Computed values

Formula	Space group	Case	Method	Heat of solution of Sn on Hf's site [eV]	Heat of solution of Sn on Hf's site at saturation [eV]	Change of volume by one atom of Sn on Hf's site [Å³]
Hf2NbC2	C2/c, #15	dilute Sn impurity	GGA-PBEsol	3.66	4.73	0.5